rutile TiO2 by MACE-MPA-0+D3(BJ) (machine-learned potential) → energy of formation -3.22 eV/atom; vs expt.: formation enthalpy = -226 kcal/mol (rutile, 298 K)
In2Ga2SbP3 in R3m by GGA-PBE → energy of formation -0.17 eV/atom
S5 Se1 Sn2 Ta1 in Cm by PBE+D3(BJ) → energy of formation -0.67 eV/atom
MgCdCaO3 in C2/m by SevenNet-0 (machine-learned potential) → energy of formation -2.17 eV/atom